RbK2H3 [Immm] | r2SCAN meta-GGA | formation energy per atom -0.3 eV per atom